DFT results

compound  symmetry  system  theory  remark  frequency below which phonons contribute 50% of κL [THz]  phonon mean free path (MFP) at which cumulative κ reaches 50% of the total [nm]
cubic diamond (C)  -  substitutional I impurity, charge state +1, free-carrier scattering neglected, defect concentration 1 × 10²⁰ cm⁻³, T = 300 K, RTA  PBEsol (partly with r2SCAN force constants) + T-matrix and Boltzmann transport  the same calculation in r2SCAN missed its lab check on dopants that give free carriers; from a small supercell, whose images affect the defect strongly; the force constants are rough  12  98
3C-SiC  #216  Si-site Cr, neutral defect with 2 unpaired electrons, concentration 1 × 10²⁰ cm⁻³, T = 300 K, RTA  PBEsol (partly with r2SCAN force constants) + T-matrix and Boltzmann transport  the same calculation in r2SCAN missed its lab check; leaves out scattering by the defect's spin or reorientation; may not be converged in the phonon mesh; from a small supercell, whose images affect the defect strongly  3.4  920